We ran PBEsol on FeLi2O3 (C2/m) (+2% (001) biaxial strain) and found that its magnetic moment is 0.33 μB/atom.
When Bi2VSr (I4/mmm) (-1.5% biaxial strain in (001), no Poisson relaxation) is calculated with revPBE, the magnetic moment is 0.74 μB/atom.
When Ni9PtFe2 (P4/mmm) is calculated with r2SCAN, the magnetic moment is 1.08 μB/atom.
We ran PBE+U on V4SrO7 (C2/c) and found that its magnetic moment is 0.67 μB/atom.
When SnMn2V (Fm-3m) is calculated with r2SCAN (remark: doubtful), the magnetic moment is 1.25 μB/atom.
We ran PBE on CrBaSb2 (I4/mmm) (ε = +2.4% along [100], all other strain components zero) and found that its magnetic moment is 0.00 μB/atom.
When EuGaO3 (C2/m) (-1.6% uniaxial strain along [100]) is calculated with HSE06, the magnetic moment is 1.20 μB/atom.
When VWF6Cl2 (Fm-3m) is calculated with LDA, the magnetic moment is 0.29 μB/atom.
We ran PBE on Fe5NiO8 (R-3m) (+1.5% biaxial strain in the (10-10) plane, other dimensions held) (remark: not the ground state; doubtful) and found that its magnetic moment is 0.71 μB/atom.
When LaFeO3 (R-3c) (spins ferromagnetic) is calculated with WC, the magnetic moment is 0.56 μB/atom. When LaFeO3 (orthorhombic perovskite, Pnma) is measured, the saturation moment per atom is 0.0088 μB (single crystal, in a saturating field, weak ferromagnetic moment of canted antiferromagnet, bulk).
We ran PBE+D3(BJ) on ReMo2TiS8 (P3m1) (+3% biaxial strain in (0001), no Poisson relaxation) and found that its magnetic moment is 0.01 μB/atom.
When Cs2MnF6 (cesium hexafluoromanganate(IV)) (Fm-3m) (in the unit cell of Rb2MnF6) is calculated with PBE0, the magnetic moment is 0.33 μB/atom.
We ran PBE on Co8Si3Ge (Pm) (+1.5% (001) biaxial strain) and found that its magnetic moment is 0.31 μB/atom.
When Nb3VO8 (Cmmm) (+2.4% uniaxial strain along [001], other dimensions held) is calculated with PBEsol, the magnetic moment is 0.28 μB/atom.
We ran PBEsol on MnSnSr2O6 (P-3m1) (remark: not the ground state) and found that its magnetic moment is 0.30 μB/atom.
When FeLiC2O6 (R32) (ε = +1.5% along [0001], all other strain components zero) is calculated with PBE+U, the magnetic moment is 0.50 μB/atom.
We ran r2SCAN on CoNiO2 (P2/m) (+2.4% biaxial strain in the (100) plane) and found that its magnetic moment is 0.00 μB/atom.
We ran r2SCAN on FeSbO4 (F222) (+2.4% biaxial strain in the (100) plane) and found that its magnetic moment is 0.00 μB/atom.
When VMn2BiO7 (Cm) (-1% (001) biaxial strain) is calculated with PBE, the magnetic moment is 0.73 μB/atom.
We ran PBE on SnCu2O4 (Fd-3m) and found that its magnetic moment is 0.00 μB/atom.
We ran rVV10 on 1T-chromium diselenide (+3% [11-20] uniaxial strain) and found that its magnetic moment is 0.75 μB/atom.
When Ag3GdSi2 (P6/mmm) is calculated with LDA, the magnetic moment is 1.20 μB/atom.
When ReVS4 (P-3m1) (+1% (0001) biaxial strain) is calculated with LDA, the magnetic moment is 0.00 μB/atom.
We ran r²SCAN+rVV10 on Co8NbTa2Ti (R3m) (+0.8% [0001] uniaxial strain) and found that its magnetic moment is 0.92 μB/atom.